Calculations on an Ag–As defect pair (AgCd–AsTe) in sphalerite-type cadmium telluride with r2SCAN meta-GGA yield a binding energy (positive if they attract) (Ag_Cd(-1) + As_Te(-1) → Ag_Cd–As_Te(-2)) of -0.53 eV.
Calculations on Nb on Hf's site next to interstitial F in monoclinic HfO2 [P21/c] with r2SCAN meta-GGA (remark: Nb_Hf–F_i can rearrange into a lower defect; the host may rearrange around F_i(0); F_i can rearrange into a lower defect) yield a binding energy (positive if they attract) (Nb_Hf(+1) + F_i(0) → Nb_Hf–F_i(+1)) of 0.08 eV.
With r2SCAN meta-GGA, we obtain for an As–N defect pair (AsGe–NO) in tetragonal germanium dioxide a binding energy (positive if they attract) (As_Ge(+1) + N_O(0) → As_Ge–N_O(+1)) of 0.20 eV and a binding energy (positive if they attract) (As_Ge(+1) + N_O(-1) → As_Ge–N_O(0)) of 0.89 eV.
With HSE06 hybrid DFT, we obtain for a S–Si defect pair (SO–SiGa) in beta-gallium oxide [C2/m, monoclinic] (remark: S_O–Si_Ga(+7) may not be converged; the host may rearrange around S_O–Si_Ga(+7); S_O(+4) may not be converged; the host may rearrange around S_O(+4)) a binding energy (positive if they attract) (Fermi level at the host's own trapped hole's level) of -1.20 eV.
With HSE06 hybrid DFT, we obtain for a B–vacancy defect pair (BMg–VMg) in B1 magnesium oxide a binding energy (positive if they attract) (B_Mg(+1) + v_Mg(+1) → B_Mg–v_Mg(+2)) of 0.73 eV, a binding energy (positive if they attract) (B_Mg(+1) + v_Mg(0) → B_Mg–v_Mg(+1)) of 1.04 eV, a binding energy (positive if they attract) (B_Mg(+1) + v_Mg(-1) → B_Mg–v_Mg(0)) of 1.46 eV and a binding energy (positive if they attract) (B_Mg(+1) + v_Mg(-2) → B_Mg–v_Mg(-1)) of 1.87 eV.
Calculations on an Al–Mg defect pair (AlZn–MgZn) in wurtzite zinc oxide with r2SCAN meta-GGA yield a binding energy (positive if they attract) (Al_Zn(+1) + Mg_Zn(0) → Al_Zn–Mg_Zn(+1)) of 0.00 eV.
Calculations on a C–Ge defect pair (CAl–GeAl) in alpha-alumina [R-3c, rhombohedral] with HSE06 hybrid DFT (remark: C_Al–Ge_Al(-6) has rearranged away from the named sites; some electrons of C_Al–Ge_Al(-6) may be the host's own; C_Al–Ge_Al(-6) may not be converged; the host may rearrange around C_Al(-3); some electrons of Ge_Al(-3) may be the host's own) yield a binding energy (positive if they attract) (C_Al(-3) + Ge_Al(-3) → C_Al–Ge_Al(-6)) of 1.72 eV.
With HSE06 hybrid DFT, we obtain for a C–O defect pair (C(Ge)–O(i)) in alpha-germanium a binding energy (positive if they attract) (Fermi level at the valence band's top) of 0.51 eV, a binding energy (positive if they attract) (Fermi level at mid-gap) of 0.51 eV, a binding energy (positive if they attract) (Fermi level at the conduction band's bottom) of 0.51 eV and a binding energy (positive if they attract) (between neutral defects) of 0.51 eV.
With PBE0, we obtain for C on O's site next to Ga on Zr's site in monoclinic ZrO2 [P21/c] (remark: the host may rearrange around C_O–Ga_Zr(+5); C_O–Ga_Zr(+5) may not be converged; C_O(+6) may not be converged) a binding energy (positive if they attract) (C_O(+6) + Ga_Zr(-1) → C_O–Ga_Zr(+5)) of 2.54 eV.
With HSE06 hybrid DFT, we obtain for S on P's site next to Te on P's site in zinc-blende GaP [F-43m] a binding energy (positive if they attract) (Fermi level at the valence band's top) of -0.33 eV and a binding energy (positive if they attract) (Fermi level at mid-gap) of -0.33 eV.
Calculations on an O–O defect pair (ON–ON) in cubic boron nitride with HSE06 hybrid DFT yield a binding energy (positive if they attract) (O_N(+1) + O_N(+1) → O_N–O_N(+2)) of -0.75 eV and a binding energy (positive if they attract) (O_N(-1) + O_N(+1) → O_N–O_N(0)) of 2.05 eV.
With r2SCAN meta-GGA, we obtain for O on S's site next to a vacancy of S in 2H-WS2 [P63/mmc] a binding energy (positive if they attract) (O_S(0) + v_S(0) → O_S–v_S(0)) of 0.05 eV and a binding energy (positive if they attract) (O_S(0) + v_S(-1) → O_S–v_S(-1)) of 0.06 eV.
With HSE06 hybrid DFT, we obtain for a N–vacancy defect pair (NO–VGa) in IGZO [P2/m, monoclinic] (an ordered alloy) (remark: the host may rearrange around N_O–v_Ga(+4); N_O–v_Ga(+4) may not be converged; N_O(+5) may not be converged; the host may rearrange around v_Ga(0); v_Ga can rearrange into a lower defect) a binding energy (positive if they attract) (Fermi level at the valence band's top) of 5.59 eV.
With HSE06 hybrid DFT, we obtain for a N–C defect pair (N(C)–C(i)) in carbon [Fd-3m, cubic] a binding energy (positive if they attract) (N_C(+1) + C_i(0) → N_C–C_i(+1)) of 2.91 eV, a binding energy (positive if they attract) (N_C(0) + C_i(0) → N_C–C_i(0)) of 5.62 eV and a binding energy (positive if they attract) (N_C(0) + C_i(-1) → N_C–C_i(-1)) of 5.83 eV.
With HSE06 hybrid DFT, we obtain for a Be–C defect pair (BeAl–CAs) in zinc-blende aluminum arsenide (remark: Be_Al–C_As(0) may not be converged) a binding energy (positive if they attract) (Fermi level at the valence band's top) of -0.24 eV and a binding energy (positive if they attract) (between neutral defects) of -0.24 eV.
With HSE06 hybrid DFT, we obtain for a C–C defect pair (CSi–CSi) in low quartz (silica) (remark: C_Si–C_Si(0) may not be converged) a binding energy (positive if they attract) (C_Si(0) + C_Si(0) → C_Si–C_Si(0)) of -0.57 eV.
With r2SCAN meta-GGA, we obtain for Ge on Si's site next to interstitial Fe in diamond cubic Si [Fd-3m] a binding energy (positive if they attract) (Ge_Si(0) + Fe_i(+1) → Ge_Si–Fe_i(+1)) of -0.03 eV and a binding energy (positive if they attract) (Ge_Si(0) + Fe_i(0) → Ge_Si–Fe_i(0)) of -0.05 eV.
Calculations on a Zn–H defect pair (Zn(Ga)–H(i)) in zinc-blende gallium antimonide with HSE06 hybrid DFT (remark: the host may rearrange around H_i(-1)) yield a binding energy (positive if they attract) (Fermi level at the conduction band's bottom) of 0.00 eV.
With r2SCAN meta-GGA, we obtain for a Zn–vacancy defect pair (ZnIn–VP) in zinc-blende indium phosphide [F-43m, cubic] a binding energy (positive if they attract) (Zn_In(-1) + v_P(+3) → Zn_In–v_P(+2)) of 1.21 eV and a binding energy (positive if they attract) (Zn_In(-1) + v_P(+1) → Zn_In–v_P(0)) of 0.70 eV.
With r2SCAN meta-GGA, we obtain for a C–Mg defect pair (CO–MgIn) in bixbyite indium oxide (remark: C_O–Mg_In(+3) has rearranged away from the named sites; the host may rearrange around C_O(+4)) a binding energy (positive if they attract) (C_O(+4) + Mg_In(-1) → C_O–Mg_In(+3)) of 2.25 eV.
With r2SCAN meta-GGA, we obtain for a F–vacancy defect pair (FO–VTi) in rutile titanium dioxide [P42/mnm, tetragonal] (remark: sensitive to the host's soft mode; the host may rearrange around F_O–v_Ti(+1); F_O–v_Ti can rearrange into a lower defect; the host may rearrange around v_Ti(0)) a binding energy (positive if they attract) (F_O(+1) + v_Ti(0) → F_O–v_Ti(+1)) of 0.32 eV.
With r2SCAN meta-GGA, we obtain for Al on Zr's site next to Al on Zr's site in HfZrO4 [Pc] (an ordered alloy) (remark: the host may rearrange around Al_Zr–Al_Zr(0)) a binding energy (positive if they attract) (Al_Zr(0) + Al_Zr(0) → Al_Zr–Al_Zr(0)) of 1.00 eV.
With HSE06 hybrid DFT, we obtain for a Li–Y defect pair (LiAl–YAl) in 2H-aluminum nitride a binding energy (positive if they attract) (Li_Al(-1) + Y_Al(0) → Li_Al–Y_Al(-1)) of 0.29 eV and a binding energy (positive if they attract) (Li_Al(-2) + Y_Al(0) → Li_Al–Y_Al(-2)) of 0.18 eV.
Calculations on a Ca–Sc defect pair (CaGa–ScGa) in wurtzite gallium nitride [P63mc, hexagonal] with r2SCAN meta-GGA yield a binding energy (positive if they attract) (Ca_Ga(0) + Sc_Ga(0) → Ca_Ga–Sc_Ga(0)) of 0.01 eV and a binding energy (positive if they attract) (Ca_Ga(-1) + Sc_Ga(0) → Ca_Ga–Sc_Ga(-1)) of 0.03 eV.